DFT results

Compound; Symmetry; Functional; Shear modulus μ [GPa]; Elastic modulus [GPa]; observed
AgCdCuGeSe4; I-4, tetragonal; r²SCAN+rVV10; 17; 48; -
Sc4Ti3O12; R-3; r2SCAN; 108; 273; -
HgMg2Te3; Cmc2_1, orthorhombic; r²SCAN+rVV10; 13; 34; -
GdZnSn2; P4/nmm; r2SCAN; 38; 95; -
Ce3GaN; Pm-3m, cubic; r2SCAN; 46; 104; -
Al8Cu4Pr; I4/mmm, tetragonal; r2SCAN; 73; 179; -
MgNi12Al3; P4/mmm; r2SCAN; 94; 241; -
orthorhombic Ni3Ta; -; r²SCAN+rVV10; 93; 249; -
Ca35N12PdTe18; P1, triclinic; r2SCAN; 32; 80; -
AsGeSe; Pnna, orthorhombic; r²SCAN+rVV10; 17; 43; -
TmPt2Cu; P4/mmm; r2SCAN; 69; 181; -
Cd3Hg2S4Se; I-4m2, tetragonal; r2SCAN; 15; 42; -
Ta3Ti; Fm-3m, cubic; r2SCAN; 43; 118; -
O3SiSn; P2/c, monoclinic; r2SCAN; 34; 81; -
cubic Ca2Sn; -; r²SCAN+rVV10; 24; 57; -
B-type Dy2O3; -; r2SCAN; 71; 186; "Dy2O3 (Ia-3): Young's modulus 170 GPa (nonporous); Dy2O3 (Mn2O3 type, Ia-3): shear modulus 64.4 GPa (polycrystal, 298 K, resonance)"